Computed values

Crystal	Space group	Theory	Remark	k (589 nm)
HfAl2Ga	F222	LDA	doubtful	2.023